DFT results

Within r2SCAN meta-GGA, scheelite-type lithium scandium tetrafluoride is found to have a volume of 10 Å³ per atom.